First-principles data

Hf₃VN₄ (space group P4/mmm, #123) was studied in r²SCAN, where its magnetic moment equals 0.28 μB per atom.
Within rVV10, HfVN₂ (space group R3m, #160) is found to have a magnetic moment of 0.34 μB per atom.
Within DFT-LDA, Mg₂FeBr₆ (space group Fm-3m, #225) is found to have a magnetic moment of 0.43 μB per atom.
Within GGA-PBEsol, TiBr2 (space group Fm-3m) is found to have a magnetic moment of 0.67 μB per atom.